DFT results

An O atom (bonded to 3 In and 1 Zn; 3.06 Å from the defect) at an O vacancy holding one H (charge -1; as H on metal; the missing O was bonded to 1 In, 1 Ga and 2 Zn; nearest metals Ga at 1.9 Å, Zn at 2.1 Å, In at 2.3 Å, Ga at 2.4 Å and Zn at 2.5 Å) in amorphous InGaZnO4 quenched at 270 K/ps was studied in HSE06 on r²SCAN geometries (remark: such values missed their lab check; a learned potential made the glass; metals trap two of the electrons, and in HSE06 such forms are almost never as stable as charge +1), where its ¹⁷O C_Q equals 3.42 MHz.

Within LAK on r²SCAN geometries, an O atom (bonded to 2 In and 1 Ga; 2.74 Å from the defect) at an O vacancy holding one H (charge +1; as H on metal; the missing O was bonded to 2 In and 1 Ga; nearest metals Ga at 1.7 Å, In at 2.1 Å, In at 2.8 Å, Ga at 3.1 Å and Ga at 3.2 Å) in amorphous In-Ga oxide (In:Ga = 1:1) (remark: such values missed their lab check; a learned potential made the glass) is found to have a ¹⁷O C_Q of 4.62 MHz.

An O atom (bonded to 3 In and 1 Ga; 3.02 Å from the defect) at an O vacancy (charge 0; the missing O was bonded to 1 In, 2 Ga and 1 Zn; nearest metals In at 1.4 Å, Ga at 1.8 Å, Zn at 2.5 Å, Ga at 2.5 Å and Ga at 3.5 Å) in a-InGaZnO (In:Ga:Zn = 1:2:1) was studied in r2SCAN (remark: such values missed their lab check; a learned potential made the glass; the sign means little, as η is near 1), where its ¹⁷O C_Q equals -2.15 MHz and its asymmetry ηQ of the quadrupole coupling tensor equals 0.96.

An O atom (bonded to 3 Ga at 1.82 to 1.95 Å) (the higher in coupling of 2 such) in amorphous ternary oxide containing gallium and zinc in a mole ratio of 5 to 1 (melt-quench model no. 1, without defects) was studied in r2SCAN (remark: such values missed their lab check; a learned potential made the glass), where its ¹⁷O C_Q equals 5.84 MHz and its asymmetry ηQ of the quadrupole coupling tensor equals 0.55.

An O atom (bonded to 3 Ga; 2.80 Å from the defect) at interstitial H (charge -1; as H on metal; nearest metals Ga at 1.5 Å, Ga at 2.8 Å, Ga at 3.1 Å, Ga at 3.3 Å and In at 3.4 Å) in amorphous ternary oxide containing indium and gallium in a mole ratio of 1 to 5 was studied in r2SCAN (remark: such values missed their lab check; a learned potential made the glass; usually not the lowest form at this charge), where its ¹⁷O C_Q equals 5.12 MHz and its asymmetry ηQ of the quadrupole coupling tensor equals 0.10.

An O atom (bonded to 3 In and 1 Ga; 3.92 Å from the defect) at interstitial H (charge -1; as a hydroxyl; nearest metals In at 2.5 Å, Zn at 2.6 Å, In at 2.7 Å, In at 2.7 Å and In at 3.0 Å) in a-InGaZnO (In:Ga:Zn = 4:1:1) was studied in LAK on r²SCAN geometries (remark: such values missed their lab check; a learned potential made the glass; it may ionize in a larger cell; metals trap two of the electrons, and in HSE06 such forms are almost never as stable as charge +1; the sign means little, as η is near 1), where its ¹⁷O C_Q equals -1.24 MHz.

An O atom (bonded to 2 In and 2 Zn; 3.76 Å from the defect) at an O vacancy (charge 0; the missing O was bonded to 1 In and 3 Zn; nearest metals In at 1.5 Å, Zn at 1.7 Å, Zn at 2.4 Å, Zn at 2.4 Å and In at 3.4 Å) in amorphous ternary oxide containing indium and zinc in a mole ratio of 1 to 1 was studied in r2SCAN (remark: such values missed their lab check; a learned potential made the glass), where its ¹⁷O C_Q equals 3.36 MHz and its asymmetry ηQ of the quadrupole coupling tensor equals 0.64.

An O atom (bonded to 1 In, 1 Ga and 2 Zn at 1.84 to 2.19 Å) in a-InGaZnO (In:Ga:Zn = 1:1:2) (melt-quench model no. 4, without defects) was studied in HSE06 on r²SCAN geometries (remark: such values missed their lab check; a learned potential made the glass; the sign means little, as η is near 1), where its ¹⁷O C_Q equals -4.24 MHz.

An O atom (bonded to 2 In and 1 Ga; 3.69 Å from the defect) at an O vacancy (charge +2; the missing O was bonded to 2 In and 2 Zn; nearest metals Zn at 2.1 Å, In at 2.4 Å, In at 2.5 Å, Zn at 2.5 Å and In at 3.2 Å) in amorphous In-Ga-Zn oxide (In:Ga:Zn = 3:1:2) was studied in r2SCAN (remark: such values missed their lab check; a learned potential made the glass), where its ¹⁷O C_Q equals 5.51 MHz and its asymmetry ηQ of the quadrupole coupling tensor equals 0.51.

An O atom (of a hydroxyl; neighbours Ga at 1.90 Å (which has 4 O), In at 2.26 Å (5 O); H at 0.975 Å; 0.97 Å from the defect) at interstitial H (charge -1; as a hydroxyl; nearest metals Ga at 2.3 Å, Ga at 2.8 Å, In at 2.9 Å, Zn at 2.9 Å and In at 3.3 Å) in a-InGaZnO (In:Ga:Zn = 2:2:1) was studied in HSE06 on r²SCAN geometries (remark: such values missed their lab check; a learned potential made the glass; metals trap two of the electrons, and in HSE06 such forms are almost never as stable as charge +1; includes a lasting rearrangement of the glass), where its ¹⁷O C_Q equals 7.29 MHz and its asymmetry ηQ of the quadrupole coupling tensor equals 0.68.

An O atom (bonded to 3 In and 1 Ga at 1.86 to 2.46 Å) in a-InGaZnO (In:Ga:Zn = 5:1:3) (melt-quench model no. 4, without defects) was studied in HSE06 on r²SCAN geometries (remark: such values missed their lab check; a learned potential made the glass), where its ¹⁷O C_Q equals 3.29 MHz.

An O atom (neighbours In at 2.04 Å (which has 5 O), In at 2.13 Å (6 O), In at 2.14 Å (6 O), Ga at 2.34 Å (4 O); 2.54 Å from the defect) at an O vacancy holding two H (charge 0; as two H on metals; the missing O was bonded to 1 In and 2 Ga; nearest metals Ga at 1.9 Å, Ga at 2.0 Å, In at 2.3 Å, In at 3.2 Å and Ga at 3.2 Å) in amorphous ternary oxide containing indium and gallium in a mole ratio of 3 to 1 was studied in HSE06 on r²SCAN geometries (remark: such values missed their lab check; a learned potential made the glass), where its ¹⁷O C_Q equals 2.40 MHz and its asymmetry ηQ of the quadrupole coupling tensor equals 0.31.